rev-vdW-DF2 gives freestanding 1T-ZrS2 monolayer with one N adatom (remark: the same atoms are lower as another defect; such values missed their lab check) a transition level ε(0/+1) measured from the VBM of 0.37 eV, a transition level ε(0/+1) measured down from the CBM of 0.77 eV, a (+1/0) charge transition level relative to the vacuum level of -6.22 eV, a transition level ε(−1/0) measured from the VBM of 0.86 eV, a transition level ε(−1/0) measured down from the CBM of 0.28 eV and a (0/-1) charge transition level relative to the vacuum level of -5.74 eV.